Simulation summary

1. Hf4SbAs2P (11-20) surface (P-6m2), 5.6 Å film: r2SCAN DOS within ~0.2 eV of E_F 0.375 states/eV per atom
2. Ir2MnTe6 (C2/m), (010) surface, 7.9 Å film: PBEsol DOS within ~0.2 eV of E_F 0.566 states/eV per atom, degree of spin polarisation around E_F -0.23 %, largest atomic spin magnetic moment 3.236 μB
3. La4N2O (R-3m): HSE06 DOS within ~0.2 eV of E_F 0.493 states/eV per atom
4. Ru3W (100) surface (I4/mmm), 5.7 Å film: r²SCAN+SOC DOS within ~0.2 eV of E_F 1.141 states/eV per atom
5. Sr2Pt2InSn3 (Cm), (010) surface, 11.1 Å film: PBEsol DOS within ~0.2 eV of E_F 0.439 states/eV per atom
6. SrMgCu2Ga2 (P-3m1), (11-20) surface, 8.5 Å film: PBEsol DOS within ~0.2 eV of E_F 0.406 states/eV per atom
7. Ni5Ge (Cmmm): LDA DOS within ~0.2 eV of E_F 1.329 states/eV per atom, degree of spin polarisation around E_F -20.08 %, largest atomic spin magnetic moment 0.126 μB
8. IrRuCaSi2 (100) surface (I-4m2), 4.1 Å film: r2SCAN DOS within ~0.2 eV of E_F 0.630 states/eV per atom